According to rev-vdW-DF2, Hf2ZrSTe3Se2 (Cm) has a volume of 27 Å³/atom.
According to EAM (force field), Cu2Al3 intermetallic (Immm) (remark: doubtful: it relaxed to a cell whose proportions differ from the given one's by over 8%) has a volume of 15 Å³/atom.
At the PBE+D3(BJ) level, MoW3S6Te2 (Pm) shows a volume of 19 Å³/atom.
At the MACE-MPA-0 (machine-learned potential) level, VPtNi (Imm2) shows a volume of 13 Å³/atom.